Simulation summary

At the RPBE//rev-vdW-DF2 level, the reaction Al(CH3)2* + ScBr3* → Al(CH3)2Br* + ScBr2* on Al/Sc-terminated Al3Sc(111) (remark: the saddle is only one stage's, and another may be higher; a lower path, on which other bonds change too, may exist; DFT didn't follow the whole path) shows a barrier height from the separately adsorbed reactants of 1.22 eV.
According to r2SCAN+rVV10, wurtzite GaN with 25% Sc on the cation sublattice ((0001) film, εxx = εyy = +1%, single SQS cell (Ga36Sc12N48), lowest unconstrained switching pathway found, 48 f.u. switched) has a transition-state cell volume normalized per cation site of 24.52 Å³, a c/a (TS) of 1.576 and a calculated band gap (at the transition state) of 2.46 eV.
At the CCSD(T)//ωB97X-D3(BJ) level, gaseous MoOCl4 (name: tetrachlorooxomolybdenum) (remark: not checked against measurements) shows an IE_v of 10.90 eV, an adiabatic ionization energy (AIE) of 10.20 eV, an EA_v of 4.15 eV, an adiabatic electron affinity of 4.45 eV and a VDE of the anion of 4.55 eV.
According to r2SCAN, Al-doped Si3Ge (P-4m2, 1.04% of Si sites substituted, 3.8×10²⁰ cm⁻³) (ordered alloy, periodic array of neutral dopants, site beside 2 Si and 2 Ge, at the undoped r2SCAN lattice, site symmetry mm2, no spin-orbit coupling) (remark: the same calculation in HSE06 missed its lab check; another form is close in energy, and other methods may prefer it) has a calculated Δ(EC − EV) of the pristine host with the same density p of jellium-compensated holes of 0.008 eV, an optical effective mass m*_opt of the dopant-free host with as many holes and a uniform neutralizing background of 0.324 m0 and a bare plasma frequency ωp of the pristine host at equal hole density in a uniform neutralising background of 1.27 eV.
At the r2SCAN+rVV10 level, tricarbonyl(trimethylenemethane)ruthenium adsorbed on a full inhibitor layer of ethanethiol (bound by EtSH → C2H5S* + ½ H2; 6.3 per nm²), less one molecule per cell, on bare Ru(0001) (1.57 nm² cell) shows a d_min(C_molecule–H_inhibitor) of 2.74 Å, a precursor Ru height above the top non-hydrogen atom of the undisturbed layer of 3.2 Å and an adsorbate net charge from Bader analysis of -0.01 e.
According to PBEsol Born charges, the cell's unreacted Si-H bonds (13, held in place) around the step C2H2(g) → C2H2* (at the two atoms of one dimer (bare Si and bare Si)) on otherwise H-covered 3C-SiC(001)-2×1 (supercell cross-section 1.5 nm²) (remark: not checked against measurements; the product may have lower forms; rough, from few k-points) has a total IR absorption intensity of these bonds' stretches in the step's product state (E-field along the surface normal) of 127 km/mol.
At the PBE0-D3(BJ)//ωB97X-D3(BJ) level, the gas-phase dissociative ionization e⁻ + TiCl3(StBu) → TiCl3 + StBu⁺ (rearranged) + 2 e⁻ (remark: not checked against measurements) shows a thermodynamic threshold energy at 0 K of 9.01 eV.
At the PBEsol (partly with r2SCAN force constants) + T-matrix and Boltzmann transport level, a Hf dopant on a Ga site in beta-gallia (q = +1 defects on Ga(oct) sites at 1E20/cm³, excl. free-carrier scattering) (remark: the same calculation in r2SCAN missed its lab check on dopants that give free carriers; the longest shear waves are probably too slow) shows a mode-averaged phonon scattering rate at 1 THz due solely to defect-induced mass disorder of 0.27 ns⁻¹.
At the ωB97X-D3(BJ) level, the transition state of the gas-phase reaction Si(CH3)3(NHSi(CH3)3) + SiH(NH2)3 → SiH(CH3)3 + Si(CH3)3(NHSi(NH2)3) (singlet path; second reactant: a molecular model of a hydride on nitride; surface modeled: silicon nitride) shows a breaking Si–N bond length of 2.08 Å, a MBO(Si–N) for the breaking bond of 0.55, a breaking Si–H bond length of 1.99 Å, a MBO(Si–H) for the breaking bond of 0.19, an interatomic distance R(Si-H) of the incipient bond of 1.59 Å and a Mayer bond order of the forming Si-H bond of 0.69.
At the rev-vdW-DF2 level, atomic Br adsorbed on Si-terminated C54-TiSi2(111) (remark: this method missed its lab check on binding energies) shows a harmonic Gibbs free energy of adsorption at 10 Pa and 200 °C of -1.90 eV, a harmonic Gibbs free energy of adsorption at 10 Pa and 300 °C of -1.69 eV and a harmonic Gibbs free energy of adsorption at 10 Pa and 400 °C of -1.50 eV.
According to DD-r2SCAN, a Pb dopant on a Ga site in alpha-gallium(III) nitride (global-minimum configuration found for each charge state) (remark: not checked against measurements) has a lowest of the three principal elastic dipole components, charge +1, Fermi level pinned to the VBM (positive = lattice dilation) of 11.0 eV, a P2 (principal elastic dipole components ordered P1 ≤ P2 ≤ P3, positive = expansive), q = +1, EF = E_VBM of 14.0 eV and a largest principal value of the elastic dipole tensor in charge state +1 with the Fermi level at the VBM (positive for lattice expansion) of 14.0 eV.
According to r2SCAN+rVV10, the reaction SiCl2(g) + H* → SiHCl2* (insertion in a surface bond) at a surface Si atom on H-covered Si(110) (1.25 nm² cell) has a ΔZPE‡ (transition state minus adsorbed state) of -0.01 eV, a change in the transition-state energy on including ZPE, versus separated reactants of 0.00 eV, a zero-point vibrational energy (ZPVE) correction to the adsorption energy of the reactant before it reacts of 0.01 eV and a ΔZPE of reaction (separated reactants → product) of 0.08 eV.
At the ωB97M-V//r2SCAN+rVV10 level, the reaction Hf(CH3COO)3* + CH3COOH(g) → Hf(CH3COO)4* + H* (on O) at a top Hf atom (originally bonded to 5 O) on amorphous HfO2 at zero adsorbate coverage (1.19 nm^2 surface supercell) (remark: not checked against measurements; a state may be metastable; crowded by its periodic images; one patch of a glass that a learned potential made) shows a reaction energy of ligand uptake of -1.14 eV.
According to PBE0-D3(BJ), gaseous TaHF4 has a total dipole moment of 0.17 D, a highest occupied molecular orbital eigenvalue, ε_HOMO of -10.06 eV, a calculated HOMO-LUMO energy gap of 7.68 eV, a zero-point energy (ZPE) of 43.2 kJ mol⁻¹, an entropy at 298 K and standard pressure of 340 J/(mol K) and a harmonic frequency of the strongest IR band of 669 cm⁻¹.
According to CCSD(T)//ωB97X-D3(BJ), the gas-phase reaction MoO2Br2 + SiH3NHSiH3 → MoO2(N(SiH3)2)Br + HBr (second reactant: a molecular model of an imide bridge; surface modeled: silicon nitride) (remark: not checked against measurements; its basis overbinds saddles with such heavy atoms, so the barrier is probably too low) has an activation enthalpy ΔH‡ at 298 K for the singlet pathway from isolated reactants of 61.5 kJ mol⁻¹.
At the r2SCAN+rVV10 level, a shorted capacitor of polar (Pca21) Hf0.5Zr0.5O2 (111) between Ru(0001) electrodes (6 cation planes thick, ordered alloy, hcp Ru strained to fit the film, abrupt single-domain model, polarization counted from cubic fluorite, with 1/4 O removed for each outermost cation at its top interface, polarized toward the top interface, at the interface that the polarization points away from) (remark: not checked against measurements) shows a number of contacts per unit area between film Hf and electrode Ru atoms of 15.5 per nm², a minimum Hf(film)–Ru(electrode) interatomic distance d_min of 3.00 Å and a mean contact distance d(Hf_film–Ru_electrode) of 3.43 Å.
According to r2SCAN, substitutional Li in aluminium (space group Fm-3m) has a relaxation volume V_rel calculated with a supercell of 216 lattice sites of 0.1 Å³ and a d_min(defect–Al) of 2.82 Å.
According to PBEsol ΔSCF on r2SCAN+rVV10 geometries, a C atom (in C2H6Al; bonded to 3 H and Al; one of 2 alike) of reacted AlHMe2 (split into C2H6Al (on O) and H (on Si)) on amorphous SiO2 surface with OH at an areal density of 4.1 nm⁻² (adsorbed at an areal density of 0.69/nm²) (remark: its lab check passed, but had no case like this; one small patch, and a learned potential made the glass; the surface is metastable, as it has a lower form; other products may be lower) has a binding energy Eb of the carbon 1s level with respect to the vacuum level of the surface without adsorbates (calibrated to one measured line) of 288.86 eV.
According to HSE06 on r2SCAN geometries, a Zn atom (bonded to 4 O; 3.91 Å from the defect) at an O vacancy (charge +2; the missing O was bonded to 2 Ga and 1 Zn; nearest metals Zn at 1.8 Å, Ga at 2.2 Å, Ga at 2.3 Å, Zn at 2.9 Å and Zn at 3.4 Å) in am-InGaZnO4 (remark: such values missed their lab check; a learned potential made the glass) has a C_Q(⁶⁷Zn) of 21.4 MHz.
According to r2SCAN+rVV10, the polar Pca2₁ phase of ZrO2 with 3.12 cat.% Ca and compensating vacancies on 1.56% of O sites (ε = +1% (biaxial), (001) film, Zr31CaO63 SQS supercell, uniform P reversal along the tetragonal-mediated path) (remark: not checked against measurements) has an activation barrier for ferroelectric switching of 31.2 meV per formula unit, an energy offset of the reversed-polarization state from the starting state, without dopant migration of 12.3 meV per formula unit and a Ps along c (ΔP/2) of 45.3 μC/cm².
At the RPBE ΔSCF on r2SCAN+rVV10 geometries level, a Si atom (in H6NSi3; bonded to 2 H and N, and to 2 Mo of the surface; one of 3 alike) of reacted trisilylamine (split into H7NSi3 (on Mo) and 2 × H (on Mo)) on pristine molybdenum (110) substrate (adsorbed at an areal density of 0.89/nm²) (remark: its lab check passed, but had no case like this; other products may be lower) shows a Si 2p3/2 core-level binding energy (CLBE, Fermi-level reference, aligned to one measured peak) of 100.10 eV.
At the HSE06-D3//r2SCAN+rVV10 level, MeSO3H adsorbed on hydroxylated anatase TiO2(001), with 4.7 terminal OH per nm² (coverage 0.78 per nm², reacted: split into CH3SO3 (on Ti) and H (on O), 1 O-H bond opened) (remark: not checked against measurements; the real surface's reconstruction is left out; other products may be lower) shows an energy of reactive adsorption from the gas phase, negative for exothermic adsorption of -1.54 eV.
According to rev-vdW-DF2, the reaction IrCl(CO)3(g) + Al(CH3)3(g) + 1/2 H2(g) → Ir(s) + Al(CH3)2Cl(g) + 3 CO(g) + CH4(g) (remark: this method missed its lab check, putting depositions too far uphill) has an E_elec(products) − E_elec(reactants) of 0.07 eV, a reaction Gibbs energy at 200 °C with all gaseous species at partial pressures of 1 bar of -1.56 eV, a reaction Gibbs energy at 300 °C with all gaseous species at partial pressures of 1 bar of -1.88 eV and a reaction Gibbs energy at 400 °C with all gaseous species at partial pressures of 1 bar of -2.20 eV.
At the r2SCAN+rVV10 level, the reaction Si-H + HF → Si-F + H2 of one molecule with one Si-H bond in hydrogenated amorphous silicon carbide (SiC:H) with 42% H (modelled as Si40C44H60) (at one 1.48 Å bond picked as typical, with the attacked Si bonded to 1 H and 3 C, and the leaving H to 1 Si, in the product) (remark: the glass is a bond-switching model) shows a d(Si–F) between the attacked atom and the F from the molecule of 1.63 Å.